Simulation summary

* ordered HgSe₀.₇₅Te₀.₂₅ (R3m): hybrid DFT (HSE06) volume per atom 31 Å³ per atom
* Ag3 Ba1 In1 (I4mm): DFT (r2SCAN) volume per atom 26 Å³ per atom